DFT results

## Ti₃GeO₈ (space group #65)
GGA-PBE results
remark: doubtful: it includes the strain energy of another functional's geometry
E_f: -2.6 eV/atom

## Sc2YN3 (space group I4/mmm)
r²SCAN results
remark: doubtful: it includes the strain energy of another functional's geometry
E_f: -2.1 eV/atom

## CdZnO₂ (space group #156)
GGA-PBEsol results
E_f: -1.2 eV/atom

## Zr₂NbCN₂ (space group #164)
vdW-DF results
remark: doubtful: it includes the strain energy of another functional's geometry
E_f: -1.4 eV/atom

## GeAs2S2Te2 (space group Imm2)
GGA-PBE results
E_f: 0.0 eV/atom

## B3P2As (space group P3m1)
MS2 results
remark: doubtful: it includes the strain energy of another functional's geometry
E_f: -0.4 eV/atom

## Ta3NbSe8, sheet
LDA results
E_f: -0.8 eV/atom

## Y2HgP2Br2 (space group R3m)
AM05 results
remark: doubtful: it includes the strain energy of another functional's geometry
E_f: -1.1 eV/atom

## Ru₂Cu (space group #140)
MACE-MPA-0 (machine-learned potential) results
E_f: 0.5 eV/atom

## Hf₃Nb₃CN₅ (space group #156)
PET-OMat-S (machine-learned potential) results
E_f: -1.3 eV/atom

## SrBaHf₂O₆ (space group #225)
MACE-MPA-0 (machine-learned potential) results
E_f: -3.5 eV/atom

## GePS₃ (space group #7)
GGA-PBE results
remark: doubtful: it includes the strain energy of another functional's geometry
E_f: -0.2 eV/atom

## Ti₂NBr (space group #25)
MACE-MPA-0 (machine-learned potential) results
E_f: -0.8 eV/atom

## FeAg₃ (space group #221)
PET-OMat-S (machine-learned potential) results
remark: not the ground state
E_f: 0.3 eV/atom

## In₂Ga₂PAs₃ (space group #160)
r²SCAN results
remark: doubtful: it includes the strain energy of another functional's geometry
E_f: -0.4 eV/atom

## MoCoNiSi6 (space group P3m1)
GGA-PBEsol results
E_f: -0.4 eV/atom